First-principles data

Task: estimate the PBEsol result for a (101)-oriented Mo1 V8 surface in #139 (5.6 Å film).
Answer: E_surf 3.0 J/m^2

Task: estimate the PBEsol+D3(BJ) result for the (100) surface of Mg2Zn3S4Se in I-4m2 (5.8 Å film) (remark: doubtful: it includes the strain energy of another functional's geometry).
Answer: E_surf 0.9 J/m^2

Task: estimate the HSE06 result for the (11-20) surface of Zr2W2C3 in R-3m (7.8 Å film) (remark: doubtful: it includes the strain energy of another functional's geometry).
Answer: E_surf 3.1 J/m^2

Task: estimate the r2SCAN result for a (100)-oriented Cu2 In1 Sn1 surface in #59 (4.1 Å film).
Answer: E_surf 0.9 J/m^2